Computed values

Formula & Symmetry & Method & Remark & Result \\
\hline
Zn$_{3}$Cd$_{2}$STe$_{4}$ & R3m & r²SCAN+rVV10 & - & hole effective mass m$_{h}$* harmonically averaged over directions 0.246 mₑ \\
PbBaTe$_{2}$ & R-3m & r2SCAN meta-GGA & - & hole effective mass m$_{h}$* harmonically averaged over directions 0.418 mₑ \\
ScYK$_{2}$Te$_{4}$ & P2/m & DFT-LDA & - & hole effective mass m$_{h}$* harmonically averaged over directions 0.271 mₑ \\
Mg2PbI6 & C2/m & DFT-LDA & - & hole effective mass m$_{h}$* harmonically averaged over directions 0.759 mₑ \\
Al3As2Sb & P3m1 & r²SCAN-L & - & hole effective mass m$_{h}$* harmonically averaged over directions 0.267 mₑ \\
BeZnIBr3 & P1 & r²SCAN+D3(BJ) & doubtful & hole effective mass m$_{h}$* harmonically averaged over directions 1.865 mₑ \\
Bi$_{2}$S$_{2}$Se & Immm & DFT (PBEsol) & - & hole effective mass m$_{h}$* harmonically averaged over directions 0.222 mₑ; shear modulus (VRH average) 13.02 GPa; VRH Young's modulus 35.25 GPa; Voigt-Reuss-Hill Poisson ratio ν$_{VRH}$ 0.354; longitudinal acoustic velocity (polycrystalline average) 3.015 km s⁻¹ \\
Ca3SnTe4 & Pm-3m & SG4 & - & hole effective mass m$_{h}$* harmonically averaged over directions 0.046 mₑ; shear modulus (VRH average) 23.71 GPa; VRH Young's modulus 59.81 GPa; maximum phonon frequency at Γ (simulation cell) 172.8 1/cm; Voigt-Reuss-Hill Poisson ratio ν$_{VRH}$ 0.262; longitudinal acoustic velocity (polycrystalline average) 3.842 km s⁻¹ \\